DFT results

Q: What does HSE06 give for HfCuGaAl (space group Pmmm)?
A: The density of states N(E) averaged over approximately E_F ± 0.4 eV is 0.265 states/eV per atom.

Task: estimate the LDA result for the (010) surface of ScZr2P (space group Cmcm) (10.4 Å film).
Answer: calculated band gap E_g 0.00 eV